Simulation summary

formula  system  theory  remark  result
a-InGaZnO4 (cooling rate 3 K/ps)  O atom (neighbours Zn at 1.94 Å (which has 4 O), Zn at 1.96 Å (5 O), In at 2.30 Å (5 O); 2.32 Å from the defect) at interstitial H (charge 0; as H on metal; nearest metals Zn at 1.8 Å, Zn at 1.9 Å, Ga at 2.5 Å, Zn at 2.8 Å and Ga at 3.2 Å)  r²SCAN  a learned potential made the glass; the structure isn't a minimum in HSE06; this form is never the stable one in HSE06  isotropic component of the ¹⁷O hyperfine tensor -44.0 MHz; smallest-magnitude principal component of the oxygen-17 hyperfine interaction -12.0 MHz; intermediate-magnitude principal value of the ¹⁷O hyperfine tensor -13.0 MHz; ¹⁷O hyperfine tensor eigenvalue of greatest magnitude -106 MHz
atomic H adsorbed on α-cristobalite SiO2(101) with 4.9 Si-CH3 per nm²  surface coverage 0.61 /nm²  HSE06-D3//r2SCAN+rVV10  not checked against measurements; at best metastable, as a reacted form is lower in r2SCAN+rVV10  adsorption energy, negative when adsorption is favourable -0.04 eV; binding energy relative to ½ H2 (negative = more stable than ½ H2) 2.23 eV